{"compound": "CeNiGe₃", "space_group": "I4mm, tetragonal", "method": "DFT (LDA)", "heat of formation [eV/atom]": -0.60}
{"compound": "hafnium nitride bromide", "space_group": "Pmmn, orthorhombic", "method": "rev-vdW-DF2", "heat of formation [eV/atom]": -1.75}
{"compound": "Ni₁₂Cu₅Zn₅InTe₂", "space_group": "P4/mmm, tetragonal", "method": "DFT (r2SCAN)", "heat of formation [eV/atom]": -0.11}
{"compound": "KCuO", "space_group": "Ibca, orthorhombic", "method": "hybrid DFT (HSE06)", "heat of formation [eV/atom]": -0.99}